Calculated properties

| formula | symmetry | system | functional | remark | calculated band gap [eV] |
|---|---|---|---|---|---|
| (110)-oriented VCr2Mn surface | F-43m | d_slab = 4.0 Å | DFT-PBEsol | doubtful | 0.00 |
| Mn4Co8SnPb3 | Pm-3m | - | r2SCAN+rVV10 | - | 0.00 |
| BeZnTe2 | P3m1 | (11-20) surface, 6.2 Å film | DFT (r2SCAN) | - | 2.17 |
| (100)-oriented Ti2Ni2Al surface | P4/mbm | d_slab = 6.7 Å | hybrid DFT (HSE06) | - | 0.00 |
| (100)-oriented Mn2Pd3Au6 surface | C2/m | d_slab = 8.6 Å | DFT-PBEsol | - | 0.00 |
| (110)-oriented MgZrPdCu surface | F-43m | d_slab = 6.8 Å | DFT (LDA) | - | 0.00 |
| (010)-oriented ScHfAu4 surface | C2/m | d_slab = 5.3 Å | r2SCAN+SOC | - | 0.00 |
| Lu2AuCu | Pmc2_1 | - | DFT-PBEsol | - | 0.00 |
| (11-20)-oriented Cu3Al surface | P3m1 | d_slab = 5.3 Å | HISS | - | 0.00 |
| (100)-oriented RbBaBr3 surface | Pmmn | d_slab = 12.2 Å | DFT (LDA) | - | 3.76 |
| YbTl3 | - | (111) film, about 8 Å thick | MVS | 4f levels left out | 0.00 |
| NaAgGa2Te4 | I-4 | - | DFT (LDA) | - | 0.60 |
| Sr3CoC3P2N | Pm | - | GW (G0W0 from PBEsol) | - | 1.00 |
| V2MoPd | P4/mmm | - | vdW-DF3-opt2 | - | 0.00 |
| K2MnI5 | I4mm | - | DFT-PBEsol | - | 0.47 |
| (010)-oriented HfNbCoSi2 surface | C2/m | d_slab = 7.6 Å | hybrid DFT (HSE06) | - | 0.00 |